Calculated properties

Al1 Au1(0001) (P6₃/mcm) (7.1 Å thick layer) was studied in HSEsol, where its work function equals 4.70 eV.
Within PET-MAD-S 1.6 (machine-learned potential), Mg1 Sn1 Sr2(110) (Fm-3m) (11.3 Å thick layer) is found to have a surface energy of 0.53 J/m2.
Br_Se (next to 1 Mg, 3 Pb and 2 Sn) in Mg1 Pb2 Se4 Sn1 (P-1) (1 out of 16) was studied in DFT-LDA (remark: doubtful: it includes the strain energy of another functional's geometry), where its substitution energy equals 0.00 eV.
Ag2 Bi1 K4 Sb1 (Amm2) was studied in SevenNet-l3i5 (machine-learned potential), where its bulk modulus equals 16 GPa.